DFT results

Task: estimate the v2-sregTM result for trigonal SnSiGe2 (P3m1).
Answer: DOS near EF (about ±0.2 eV) 0.072 states/eV per atom

Q: What does mBEEF give for hexagonal NaRh3B (P6/mmm) (remark: doubtful)?
A: The DOS near EF (about ±0.2 eV) is 0.859 states/eV per atom.

Q: What does rVV10 give for Ni2PdZn3 (P4/mmm) (on the lattice of Rh2PdZn3)?
A: The DOS near EF (about ±0.2 eV) is 0.535 states/eV per atom.

Q: What does SOGGA give for rhombohedral Mg3Cu2Se5 (R-3m)?
A: The DOS near EF (about ±0.2 eV) is 0.653 states/eV per atom.

Task: estimate the PBEsol+D3(BJ) result for hexagonal BaAuSn (P6_3/mmc) (-0.75% biaxial strain in the (11-20) plane).
Answer: DOS near EF (about ±0.2 eV) 1.048 states/eV per atom

Q: What does r²SCAN+D3(BJ) give for orthorhombic Sn2GeSi (Pmm2) (+1.5% biaxial strain in the (001) plane)?
A: The DOS near EF (about ±0.2 eV) is 0.037 states/eV per atom, the energy relative to the unstrained structure is 3.812 meV per atom and the average of the two in-plane principal stresses (tension taken as positive) is 1.434 GPa.

Q: What does GAM give for monoclinic CaZnAl (C2/m)?
A: The DOS near EF (about ±0.2 eV) is 0.474 states/eV per atom.

Q: What does vdW-DF-C09 give for NaCl-type GaSb?
A: The DOS near EF (about ±0.2 eV) is 0.576 states/eV per atom, the Fermi velocity averaged over the Fermi surface is 11.50 10⁵ m/s and the energy difference ΔE with respect to the zincblende phase is 140.1 meV per atom.

Q: What does r2SCAN meta-GGA give for monoclinic Au3CuAg2 (C2/m) (+3% uniaxial strain along [010])?
A: The DOS near EF (about ±0.2 eV) is 0.266 states/eV per atom, the energy relative to the unstrained structure is 1.422 meV per atom and the σ (uniaxial, tension positive) is 1.055 GPa.

Task: estimate the DFT-LDA result for trigonal BaCaZn2Ge2 (P-3m1).
Answer: DOS near EF (about ±0.2 eV) 0.220 states/eV per atom

Q: What does r2SCAN meta-GGA give for rhombohedral BaRhCl6 (R-3m)?
A: The DOS near EF (about ±0.2 eV) is 0.508 states/eV per atom, the electron spin polarization in an energy window around EF is -86.49 % and the maximum atom-resolved spin moment is 0.494 μB.

Q: What does DFT-LDA give for rhombohedral VCo3Si4 (R3)?
A: The DOS near EF (about ±0.2 eV) is 0.893 states/eV per atom.

Task: estimate the HSE12s+SOC result for monoclinic WTaGe2Si2 (Cm).
Answer: DOS near EF (about ±0.2 eV) 0.204 states/eV per atom

Q: What does rSCAN give for tetragonal W3Si4 (I4/mmm) (+1.12% shear strain between [110] and [001])?
A: The DOS near EF (about ±0.2 eV) is 0.176 states/eV per atom.

Q: What does vdW-DF-cx give for tetragonal TiRu2Al3 (P4/mmm) (on the lattice of TiCo2Al3)?
A: The DOS near EF (about ±0.2 eV) is 0.785 states/eV per atom.

Q: What does DFT (PBEsol) give for FeMn3B2 (Fmm2) (-1% biaxial strain in the (001) plane)?
A: The DOS near EF (about ±0.2 eV) is 0.914 states/eV per atom, the energy relative to the unstrained structure is 2.068 meV per atom and the average of the two in-plane principal stresses (tension taken as positive) is -4.512 GPa.

Task: estimate the HSEsol result for cubic Fe7Ni (Im-3m).
Answer: DOS near EF (about ±0.2 eV) 0.461 states/eV per atom, electron spin polarization in an energy window around EF -59.64 % and maximum atom-resolved spin moment 3.057 μB

Q: What does DFT (PBEsol) give for orthorhombic ZrCoZn (Imma)?
A: The DOS near EF (about ±0.2 eV) is 1.097 states/eV per atom, the shear modulus (VRH average) is 69.33 GPa, the Young's modulus (Voigt–Reuss–Hill average) is 181.3 GPa, the Poisson's ratio (Voigt–Reuss–Hill average) is 0.307, the polycrystalline longitudinal sound velocity is 5.499 km/s and the speed of sound (shear waves, polycrystal) is 2.899 km/s.

Task: estimate the DFT (PBEsol) result for rhombohedral Ga3Al2PSb4 (R3m).
Answer: DOS near EF (about ±0.2 eV) 0.040 states/eV per atom

Task: estimate the BEEF-vdW result for orthorhombic Rh2InSn3 (Fmm2).
Answer: DOS near EF (about ±0.2 eV) 0.491 states/eV per atom

Task: estimate the DFT (PBEsol) result for rhombohedral MgVN2 (R-3m).
Answer: DOS near EF (about ±0.2 eV) 0.590 states/eV per atom, Fermi velocity averaged over the Fermi surface 2.932 10⁵ m/s, shear modulus (VRH average) 170.7 GPa, Young's modulus (Voigt–Reuss–Hill average) 412.3 GPa, elastic stiffness coefficient c11 488.3 GPa and elastic stiffness coefficient c12 107.6 GPa

Task: estimate the LAK result for hexagonal Zr6GaSi (P-6m2).
Answer: DOS near EF (about ±0.2 eV) 0.538 states/eV per atom

Q: What does vdW-DF2 give for hexagonal Mg2Ga (P-62m)?
A: The DOS near EF (about ±0.2 eV) is 0.367 states/eV per atom.

Task: estimate the DFT (PBEsol) result for tetragonal NiAu4Ag (P4/mmm).
Answer: DOS near EF (about ±0.2 eV) 0.463 states/eV per atom

Q: What does BEEF-vdW give for tetragonal Nb2RuNi (P4/mmm) (on the lattice of W2RuNi)?
A: The DOS near EF (about ±0.2 eV) is 0.849 states/eV per atom, the Fermi velocity averaged over the Fermi surface is 5.252 10⁵ m/s and the maximum atom-resolved spin moment is 0.000 μB.

Q: What does rVV10 give for tetragonal Mg3Sc4Zr (P4/mmm)?
A: The DOS near EF (about ±0.2 eV) is 1.226 states/eV per atom.

Q: What does DFT-LDA give for monoclinic NbAl2 (P2/m)?
A: The DOS near EF (about ±0.2 eV) is 0.498 states/eV per atom.

Task: estimate the r2SCAN meta-GGA result for orthorhombic FeN2 (Pnnm) (on the lattice of RuN2).
Answer: DOS near EF (about ±0.2 eV) 0.523 states/eV per atom, electron spin polarization in an energy window around EF -47.63 % and maximum atom-resolved spin moment 2.783 μB

Task: estimate the DFT (PBEsol) result for orthorhombic AgAl7 (Fmmm).
Answer: DOS near EF (about ±0.2 eV) 0.354 states/eV per atom

Q: What does DFT (PBEsol) give for trigonal Al4N3Sb (P3m1) (at 3 GPa)?
A: The DOS near EF (about ±0.2 eV) is 0.158 states/eV per atom.

Task: estimate the TASK result for tetragonal Zr2TiCu (P4/mmm) (+1% biaxial strain in the (100) plane).
Answer: DOS near EF (about ±0.2 eV) 0.672 states/eV per atom and Fermi velocity averaged over the Fermi surface 3.047 10⁵ m/s

Task: estimate the OFR2 result for orthorhombic AlBNP (Pmm2) (-2.4% uniaxial strain along [001]).
Answer: DOS near EF (about ±0.2 eV) 0.155 states/eV per atom, Fermi velocity averaged over the Fermi surface 8.826 10⁵ m/s, energy relative to the unstrained structure 4.138 meV per atom and σ (uniaxial, tension positive) -4.353 GPa